HSE run on Mg-substituted Hf site in an a-HfO2 stack with TiN(001) electrodes on both sides and 5.2 more O per square nanometre, 3.1 Å from the electrode's outer plane at interface 1, in the amorphous HfO2, at a site bonded to 1 N + 7 O, 8.6×10¹³ per cm² (remark: one site in one model; includes a wider rearrangement of the stack; only its sign was checked against measurements) finished: ΔΦ_B,n (> 0 when the effective work function increases) = 0.13 eV
HSE run on oxygen vacancy in TiN(001)/amorphous ZrO2/TiN(001) capacitor stack with 5.2 nm⁻² of additional oxygen, 1.9 angstrom from the electrode's outer atomic plane at interface no. 1, bonding partners 1 Ti and 2 Zr, 8.6×10¹³ per square centimetre (remark: one site in one model; only metastable here; includes a wider rearrangement of the stack; only its sign was checked against measurements) finished: ΔΦ_B,n (> 0 when the effective work function increases) = -0.24 eV
GGA-PBEsol run on Ti-substituted Si site in an a-SiO2 stack with TiN(001) electrodes on both sides and 1.7 more O per square nanometre, 2.1 angstrom from the electrode's outer atomic plane at interface no. 1, bonding partners 1 N and 3 O, 8.6×10¹³ per square centimetre (remark: one site in one model; only its sign was checked against measurements) finished: ΔΦ_B,n (> 0 when the effective work function increases) = 0.22 eV
r²SCAN run on Cl on O's site in a stack of amorphous HfO2 between TaN(001) electrodes, 2.0 angstrom from the electrode's outer atomic plane at interface no. 1, bonding partners 3 Hf and 1 Ta, 8.0×10¹³ per square centimetre (remark: one site in one model; only its sign was checked against measurements) finished: ΔΦ_B,n (> 0 when the effective work function increases) = -0.22 eV
GGA-PBEsol run on Mo on Al's site in a stack of amorphous Al2O3 between Mo(110) electrodes, 2.3 Å from the electrode's outer plane at interface 1, at a site bonded to 4 O, 8.9×10¹³ per cm² (remark: one site in one model; the defect moves or rebonds away from this site; includes another atom's leaving its site; includes a wider rearrangement of the stack; only its sign was checked against measurements) finished: ΔΦ_B,n (> 0 when the effective work function increases) = -0.15 eV
HSE run on O on N's site in a stack of amorphous Al2O3 between TiN(001) electrodes with 5.2 more O per nm², 4.3 Å inside the electrode from interface 1, at a site bonded to 6 Ti, 8.6×10¹³ per cm² (remark: one site in one model; only its sign was checked against measurements) finished: ΔΦ_B,n (> 0 when the effective work function increases) = -0.05 eV
HSE run on extra H atom at an interstitial site in a stack of monoclinic HfO2(001) between Ti3AlC(001) electrodes, 4.1 Å deep in the electrode from interface 1, areal density 7.5×10¹³ cm⁻² (remark: one site in one model; run without spin; only its sign was checked against measurements) finished: ΔΦ_B,n (> 0 when the effective work function increases) = -0.01 eV
LAK run on O_i in the W(110)/a-HfO2/W(110) stack with 6.2 excess O per nm², 3.4 Å deep in the electrode from interface 1, areal density 8.8×10¹³ cm⁻² (remark: one site in one model; includes a wider rearrangement of the stack; only its sign was checked against measurements) finished: ΔΦ_B,n (> 0 when the effective work function increases) = -0.03 eV
HSE run on N-for-O substitution in a metal-insulator-metal structure of orthorhombic Hf0.5Zr0.5O2 with TiN(111) contacts, 1.1 angstrom from the electrode's outer atomic plane at interface no. 1, bonding partners 3 Ti and 1 Zr, 6.3×10¹³ per square centimetre (remark: one site in one model; the oxide holds a little charge at the Fermi level; run without spin; only its sign was checked against measurements) finished: ΔΦ_B,n (> 0 when the effective work function increases) = -0.01 eV
GGA-PBEsol run on interstitial O in a stack with an a-Al2O3 dielectric, TaN(001) top and bottom electrodes and 4.8 extra O per nm², 3.3 Å deep in the electrode from interface 1, areal density 8.0×10¹³ cm⁻² (remark: one site in one model; only its sign was checked against measurements) finished: ΔΦ_B,n (> 0 when the effective work function increases) = -0.01 eV
LAK run on interstitial O in a stack of amorphous HfO2 and amorphous SiO2 between TiN(001) electrodes with 1.7 more O per nm², 2.0 Å from the electrode's outer plane at interface 1 (with the amorphous HfO2), 8.6×10¹³ per cm² (remark: one site in one model; the defect moves or rebonds away from this site; includes a wider rearrangement of the stack; only its sign was checked against measurements) finished: ΔΦ_B,n (> 0 when the effective work function increases) = 0.39 eV
r²SCAN run on N in place of O in the a-SiO2 stack between Ru(0001) electrodes, with an added 1.1 O/nm², within the amorphous SiO2 layer, d = 4.4 Å from the electrode's outermost plane, interface 1, 2 Si neighbours, 10.5×10¹³ cm^-2 (remark: one site in one model; only its sign was checked against measurements) finished: ΔΦ_B,n (> 0 when the effective work function increases) = 1.62 eV